With PET-MAD corrected by r²SCAN+U, by classical dynamics, we obtain for cubic La3Bi5O12 (I213, cubic) (element: O, temperature: 1200, vacancies: 2) a log₁₀ Dtr of O (or upper bound) at 1200 K for a vacancy fraction of 2% on its sublattice (classical MD, DFT-corrected potential) of -5.25 cm²/s, a log₁₀ σ_O (ionic, 1200 K, 2% of O sites vacant, value or upper limit) of 0.17 log₁₀ of S/cm and an activation energy for O diffusion with 2% O vacancies from MD with a DFT-corrected potential of 0.54 eV.

With PET-MAD corrected by r²SCAN, by classical dynamics, we obtain for monoclinic Bi8Ge3O18 (Cc, monoclinic) (element: O, temperature: 1200, vacancies: 2) a log₁₀ Dtr of O (or upper bound) at 1200 K for a vacancy fraction of 2% on its sublattice (classical MD, DFT-corrected potential) of -5.95 cm²/s and a log₁₀ σ_O (ionic, 1200 K, 2% of O sites vacant, value or upper limit) of -0.51 log₁₀ of S/cm.

With PET-MAD corrected by r²SCAN+U, by classical dynamics, we obtain for 2H-barium nickelate (P63/mmc, hexagonal) (remark: an upper limit) a log₁₀ Dtr of O (or upper bound) at 1200 K for a vacancy fraction of 2% on its sublattice (classical MD, DFT-corrected potential) of -8.40 cm²/s and a log₁₀ σ_O (ionic, 1200 K, 2% of O sites vacant, value or upper limit) of -2.99 log₁₀ of S/cm.

Calculations on PbHfO3 (R-3c) (element: O, temperature: 1200, vacancies: 2) with PET-MAD corrected by r²SCAN, by classical dynamics yield a log₁₀ Dtr of O (or upper bound) at 1200 K for a vacancy fraction of 2% on its sublattice (classical MD, DFT-corrected potential) of -7.25 cm²/s, a log σ_ion (or upper bound) for O from DFT-corrected MLIP MD at T = 1200 K and 2% O-site vacancy concentration of -1.73 S/cm and an activation energy for O diffusion with 2% O vacancies from MD with a DFT-corrected potential of 0.63 eV.